First-principles data

* TiNbC [P3m1], Ta substituting for Nb, 1 in 9: GGA-PBE lattice constant a 3.085 Å, lattice constant c 4.937 Å, mean distance from the doped site to its 3 nearest neighbours 2.182 Å, change in volume per atom -0.034 %
* orthorhombic SnS (010) [No. 62], film thickness 4.0 Å: GGA-PBEsol mean distance to the nearest neighbour 2.551 Å, distance between the film's outermost nuclei 1.944 Å, shortest distance between two atoms 2.551 Å
* YCI, C-site Cl in a sheet, 25% Cl substitution: GGA-PBE height between the outermost atoms 7.223 Å, mean distance from the doped site to its nearest neighbour 1.980 Å, change in area per atom 5.494 %
* TaWS2Se2 [P3m1], P substituting for S (next to 3 Ta), 12.5% P: DFT-LDA density of states within about 0.4 eV of the Fermi level 0.362 states/eV per atom